First-principles data

crystal  symmetry  system  theory  remark  result
Y3LuSb2Te2  Cm, No. 8  -  r²SCAN  -  average DOS within approximately ±0.4 eV of the Fermi level 0.396 states/eV per atom; frequency of the highest optical mode at Γ in the computed cell 176.6 cm^-1; mixing energy relative to Y2SbTe and Lu2SbTe in the R-3m structure 0.170 meV/atom
VTaNbC3  C2, No. 5  -  HSE06  -  average DOS within approximately ±0.4 eV of the Fermi level 0.352 states/eV per atom
Hf3ZrTi2Au3Cu3  Cmm2, No. 35  uniaxial strain ε = +1.2% along [001]  PBEsol  -  average DOS within approximately ±0.4 eV of the Fermi level 0.546 states/eV per atom; E_strained − E_unstrained 0.863 meV/atom; uniaxial tensile stress (negative in compression) 1.360 GPa
Fe3GaGe2  Cmmm  -  LDA  -  average DOS within approximately ±0.4 eV of the Fermi level 0.711 states/eV per atom; spin polarization ratio near the Fermi energy -52.92 %; maximum spin magnetic moment on a single atom 1.524 Bohr magnetons
Y3PdLi2  P4/mmm, No. 123  -  optB88-vdW  -  average DOS within approximately ±0.4 eV of the Fermi level 0.993 states/eV per atom
PdPtAg2  F222, No. 22  -  optB86b-vdW  -  average DOS within approximately ±0.4 eV of the Fermi level 0.787 states/eV per atom
GeSi  I4/mmm  -  LDA  -  average DOS within approximately ±0.4 eV of the Fermi level 0.457 states/eV per atom
Ti3MoCuNi  I4/mmm, No. 139  ε_biax = +2% in the (110) plane  BEEF-vdW  -  average DOS within approximately ±0.4 eV of the Fermi level 1.192 states/eV per atom; E_strained − E_unstrained 5.487 meV/atom; mean in-plane stress (negative in compression) 3.174 GPa
TaNbN2  Amm2, No. 38  -  PBEsol  -  average DOS within approximately ±0.4 eV of the Fermi level 0.197 states/eV per atom; shear modulus (VRH average) 221.4 GPa; E_Hill 549.1 GPa; frequency of the highest optical mode at Γ in the computed cell 668.0 cm^-1; mixing energy relative to NbN and TaN in the P63/mmc structure -5.440 meV/atom; Voigt-Reuss-Hill Poisson ratio ν_VRH 0.240
MgSi  Pnma, No. 62  -  BLYP  -  average DOS within approximately ±0.4 eV of the Fermi level 0.277 states/eV per atom
IrIn  Pm-3m, No. 221  -  optB88-vdW  -  average DOS within approximately ±0.4 eV of the Fermi level 0.569 states/eV per atom
WAlO4  Cmmm  -  rev-vdW-DF2  doubtful  average DOS within approximately ±0.4 eV of the Fermi level 0.184 states/eV per atom